First-principles data

At the DFT-LDA level, rutile TiO2 with 2 Sc for Ti and 1 O vacancy in 8 formula units (lowest arrangement found, (001) film at +2% biaxial strain, space group Imm2, the ideal rutile cell's axes a ≤ b, single domain at 0 K and fixed strain) (remark: the same calculation in r2SCAN+rVV10 missed its lab check; undoped rutile TiO2 comes out much too soft) shows an effective dielectric constant perpendicular to the film plane over a ±1 MV/cm field range of 37.7, a P(1 MV/cm) − P(0) along the film normal of 3.25 μC cm⁻² and a stored energy density U (E = 1 MV/cm, out of plane) of 1.63 J/cm³.

According to DFT (r2SCAN), an In atom (neighbours O at 2.06, 2.07, 2.13, 2.16 and 2.26 Å; nearest metal Ga at 2.92 Å; 2.65 Å from the defect) at interstitial H (charge +1; as a hydroxyl; nearest metals In at 2.5 Å, In at 2.7 Å, Ga at 2.7 Å, In at 2.8 Å and In at 2.9 Å) in amorphous oxide with a metal composition of In:Ga:Zn = 10:1:1 (remark: not checked against measurements; a learned potential made the glass; includes a lasting rearrangement of the glass; without the cell's charged background, about 0.2 eV higher per unit of positive charge; with the core hole its sign may differ) has an initial-state In 1s binding energy relative to the average for indium in the defect-free film of 0.21 eV and an In 1s BE shift (initial state only, same atom, defective minus pristine) of 0.48 eV.

At the DFT (r2SCAN) level, a Zn atom (bonded to 4 O; 2.50 Å from the defect) at interstitial H (charge -1; as a hydroxyl; nearest metals Ga at 2.4 Å, Zn at 2.5 Å, Zn at 2.5 Å, Zn at 2.6 Å and Zn at 3.0 Å) in a-GaZnO (Ga:Zn = 1:2) (remark: such values missed their lab check; a learned potential made the glass; it may ionize in a larger cell; metals trap two of the electrons, and in HSE06 such forms are almost never as stable as charge +1) shows an electric quadrupole interaction constant C_Q(⁶⁷Zn) of 19.8 MHz and an electric field gradient asymmetry parameter of 0.55.

At the DFT (PBEsol) level, Ga migration by the interstitial mechanism in MgO (space group Fm-3m) (path: the lowest for long-range travel, charge +3) (remark: not checked against measurements) shows an activation energy for migration of 0.71 eV.

At the HSE06-D3(BJ)//r2SCAN+rVV10 level, the reaction O-H* + AlMe2Cl → O-AlMeCl* + CH4 (first ligand exchange) on hydroxylated monoclinic HfO2(-111), with 2.3 terminal OH and 2.3 bridging OH per nm² (1.31 nm² cell) shows an E$_{LUMO}$ − E$_{vac}$ of the slab after reaction, with any gaseous byproduct removed of -1.96 eV.

According to B2GP-PLYP-D3(BJ)//ωB97X-D3(BJ), the gas-phase dissociative ionization e⁻ + GeH2(NCMe) → GeH2 + MeCN⁺ + 2 e⁻ (NCMe: acetonitrile) (remark: not checked against measurements) has a thermochemical reaction threshold ΔE(0 K) of 12.77 eV.

At the r2SCAN+rVV10 level, vacancy-compensated Gd-doped Pca2₁ Hf$_{0.5}$Zr$_{0.5}$O$_{2}$, Gd on 6.25% of cation sites and vacancies on 1.56% of O sites ((001) film at -3% biaxial strain, one quasi-random Hf15Zr15Gd2O63 cell, lowest unconstrained path found for polarization reversal in 32 formula units) (remark: not checked against measurements; the path passes a structure below both polar states) shows a ferroelectric switching energy barrier of 24.7 meV per formula unit.

According to ωB97M-V//ωB97X-D3(BJ), the breakup of the free negative ion SnF$_{3}$I⁻ into SnF$_{2}$I and F⁻ fragments (remark: not checked against measurements) has a reaction energy for dissociation at 0 K of 3.85 eV.